| crystal | case | functional | CBM depth below vacuum [eV] |
|---|---|---|---|
| stannous oxide | isolated sheet, +3% uniaxial strain along the shortest lattice vector | PBEsol | 2.6 |
| VSeTe | isolated sheet, +0.5% in-plane biaxial strain | AM05 | 5.1 |